DFT results

Calculations on HfZrCO [R3m] with r2SCAN yield a L* (CIELAB colour) of 84, a redness (a*) of 0.00, a colour coordinate b* of 15 and a C* of 15.
With r2SCAN, we obtain for ordered Cu2In0.5Ga0.5 [F-43m, no. 216] a L* (CIELAB colour) of 86, a redness (a*) of 3, a colour coordinate b* of 0.00 and a C* of 3.